DFT results

Task: estimate the r2SCAN result for CuAuZnPbSe₄ (space group I-4) (lattice parameters set to CuAuZnGeSe₄ values) (remark: without LO-TO splitting).
Answer: highest optical phonon frequency at Γ 245 cm^-1